When a Cl atom (bonded to Ta, and to 2 Hf of the surface) of intact adsorbed TaCl5 on clean monoclinic HfO2(001) surface (coverage 0.95 per nm²) is calculated with PBEsol ΔSCF on r2SCAN+rVV10 geometries (remark: not checked against measurements; the surface is metastable, as it has a lower form; at best metastable, as a reacted form is lower), the EB(Cl 2p3/2) minus mean EB of the 5 Cl bonded to Ta in gaseous TaCl5 is -0.90 eV.